DFT results

Q: What does r2SCAN+rVV10 give for interstitial Mg in 2H-WS2 [P63/mmc]?
A: The nearest-neighbour Mg–S distance, charge state +2 is 2.48 Å, the nearest-neighbour Mg–S distance, charge state +1 is 2.47 Å and the nearest-neighbour Mg–S distance, charge state 0 is 2.46 Å.

Task: estimate the hybrid DFT (HSE06) result for Mg_i in 1T-hafnium(IV) sulfide.
Answer: nearest-neighbour Mg–S distance, charge state +2 2.56 Å

Task: estimate the DD-RSH-CAM result for Mg_i in molybdenite (moly disulfide) [P63/mmc, hexagonal].
Answer: nearest-neighbour Mg–S distance, charge state +2 2.48 Å, nearest-neighbour Mg–S distance, charge state +1 2.48 Å and nearest-neighbour Mg–S distance, charge state 0 2.47 Å